Calculated properties

The reaction O-Cr(acac)2* + H2O → O-Cr(OH)(acac)* + Hacac (co-reactant's ligand exchange; following O-H* + Cr(acac)3 → O-Cr(acac)2* + Hacac; the grafted Cr is bonded to one O and one OH of the surface) on α-cristobalite SiO₂(101) with 4.9 Q3 silanols (single Si-OH) per nm² (1.63 nm² supercell) was studied in transition-state theory on RPBE//r2SCAN+rVV10 (remark: r2SCAN+rVV10 missed its lab check on barriers; a lower path may exist; the products lie above the transition state; the saddle may be that of another motion), where its log10 of the rate coefficient in s⁻¹ for crossing the barrier out of the adsorbed state at 300 °C equals 3.2 and its log10 of the rate coefficient in s⁻¹ for crossing the barrier out of the adsorbed state at 400 °C equals 4.6. The etch step (*Ge)2(*GeH)GeF + H2O(g) → (*Ge)2GeF(OH) + *GeH2 (H2O breaking the Ge-Ge dimer bond) on Ge(100)-2×1 with the dangling bond of every dimer atom saturated by one H (cell area 1.28 nm²) was studied in transition-state theory on rev-vdW-DF2//r2SCAN+rVV10 (remark: r2SCAN+rVV10 missed its lab check on barriers), where its common logarithm of the rate coefficient in s⁻¹ for crossing the barrier from the adsorbed state at 25 °C equals -5.8, its common logarithm of the rate coefficient in s⁻¹ for crossing the barrier from the adsorbed state at 250 °C equals 1.4 and its common logarithm of the rate coefficient in s⁻¹ for crossing the barrier from the adsorbed state at 600 °C equals 5.3. Within transition-state theory on HSE06-D3(BJ)//r2SCAN+rVV10 with a ωB97M-V cluster correction, the reaction GeH3SiH3(g) + H* → SiH3* + GeH4(g) (exchange with a surface group; the molecule's Si atom gives one of its own H atoms to the leaving group, and takes the surface's) at a surface Si atom on H-terminated Si(001)-(2×1) (cell area 2.36 nm²) (remark: not checked against measurements; a lower path may exist) is found to have a common logarithm of the rate coefficient in s⁻¹ for reaction from the adsorbed state at T = 800 °C of 3.2 and a common logarithm of the rate coefficient in s⁻¹ for reaction from the adsorbed state at T = 1000 °C of 4.8. Within transition-state theory on r2SCAN+rVV10, the reaction CoCp(CO)2 → Co(C5H5)(CO)* + CO (neutral ligand's displacement) on β-Si₃N₄(0001) with mixed NH₂ (6.0 per nm²) and NH (6.0 per nm²) termination (1.50 nm² supercell) (remark: not checked against measurements; a spin crossing wasn't calculated; its electronic state is in doubt) is found to have a log10 of the rate coefficient in s⁻¹ for crossing the barrier out of the adsorbed state at 300 °C of 0.2 and a log10 of the rate coefficient in s⁻¹ for crossing the barrier out of the adsorbed state at 400 °C of 2.1. Within transition-state theory on ωB97M-V//r2SCAN+rVV10, the reaction O-H* + Sb(OEt)3 → O-Sb(OEt)2* + EtOH (first ligand exchange) on OH-terminated α-Al₂O₃(0001) with a bridging-OH coverage of 15.3 per nm² (1.37 nm² supercell) (remark: r2SCAN+rVV10 missed its lab check on barriers) is found to have a log10 of the rate coefficient in s⁻¹ for crossing the barrier out of the adsorbed state at 100 °C of 2.8, a log10 of the rate coefficient in s⁻¹ for crossing the barrier out of the adsorbed state at 200 °C of 4.9, a log10 of the rate coefficient in s⁻¹ for crossing the barrier out of the adsorbed state at 300 °C of 6.2 and a log10 of the rate coefficient in s⁻¹ for crossing the barrier out of the adsorbed state at 400 °C of 7.1. The etch step (*GeH)(*Si)2Si(OH) + H2O(g) → (*Si)2Si(OH)2 + *GeH2 (H2O breaking the Si-Ge dimer bond) on Si₀.₅Ge₀.₅(100)(2×1) with two H per dimer (one on each atom) (scission of the 2.47 Å bond at the Si center initially coordinated by one O (1.66 Å), two Si (2.35, 2.36 Å) and one Ge (2.47 Å), 1.22 nm² cell) was studied in transition-state theory on r2SCAN+rVV10 (remark: this method missed its lab check on barriers; one random arrangement of the alloy), where its common logarithm of the rate coefficient in s⁻¹ for crossing the barrier from the adsorbed state at 25 °C equals -8.0, its common logarithm of the rate coefficient in s⁻¹ for crossing the barrier from the adsorbed state at 250 °C equals 0.3 and its common logarithm of the rate coefficient in s⁻¹ for crossing the barrier from the adsorbed state at 600 °C equals 4.7.